1. CdSnSSe (space group R3m): DFT (PBEsol) K_0 66 GPa
2. hexagonal YSeH (space group P6̄m2, #187): PBEsol on HSE06 bands + SOC in-plane (ab) hole mobility at room temperature 561.9 cm2/V·s, mobility of holes in the c direction at room temperature 159.4 cm2/V·s, μ_h along the stress axis at room temperature 561.9 cm2/V·s, 300 K mobility of holes averaged over directions perpendicular to the stress 360.6 cm2/V·s
3. beta-MgPd₃ (space group Pm3̄m, #221): rev-vdW-DF2 V/N 15.5 Å^3/atom
4. cubic BaF₂ (space group Fm3̄m, #225), uniaxial strain ε = +1.2% along [001]: PET-OMat-S+D3(BJ) (machine-learned potential) strain energy 0.629 meV/atom, axial stress under uniaxial loading (tensile positive) 0.819 GPa
5. rhombohedral ZnSiN₂ (space group R3̄m, #166), uniaxial strain ε = +1.5% along [11̄00]: DFT (PBEsol) aggregate compressional wave velocity V_P 8.323 km s⁻¹, v_t (polycrystal) 4.572 km s⁻¹, θ_D from the mean sound velocity 740.4 K
6. half-Heusler TiPdGe: WC conduction-band effective mass 1.13 m_e
7. cubic Nb₃Ag (space group Pm3̄m, #221): PBE+SOC V/N 18.1 Å^3/atom
8. Ir: DFT (r2SCAN) (remark: doubtful) dimensionless electron–phonon coupling λ_el-ph 0.430; vs measured: electron–phonon coupling constant = 0.34 (by McMillan's formula, from Tc and Debye temperature with mu* = 0.13)
9. Nb (space group Im-3m): DFT (PBEsol) N(E) within ~0.2 eV of E_F 1.492 states/eV per atom, average v_F 5.706 10⁵ m/s
10. trigonal Ti₄Mo₂CN (space group P3̄m1, #164): SevenNet-0 (machine-learned potential) (remark: doubtful: it relaxed to a cell whose proportions differ from the given one's by over 8%) V/N 13.5 Å^3/atom
11. fluorite-type AuGa₂, +2.4% axial strain along [001] at fixed cross-section: DFT (r2SCAN) lowest Γ-point phonon frequency excluding acoustic modes (imaginary reported as negative) 125.0 cm^-1
12. tetragonal PtCu₂ (space group I4/mmm, #139): DFT (r2SCAN) unit-cell parameter a 2.797 Å, cell length c 9.776 Å, D_calc 13.99 g/cm3, mean nearest-neighbour (NN) spacing 2.516 Å